Computed values

When zinc-blende CdS in F-43m (-0.75% uniaxial strain along [111]) is calculated with DFT (r2SCAN), the strain energy is 0.369 meV atom⁻¹ and the uniaxial stress (+ tensile, − compressive) is -0.500 GPa.
We ran DFT (PBEsol) on ordered In0.5Al0.5P0.75As0.25 in R3m (+3% biaxial strain in the (0001) plane) and found that its strain energy is 18.79 meV atom⁻¹ and its average in-plane normal stress (+ tensile, − compressive) is 4.106 GPa.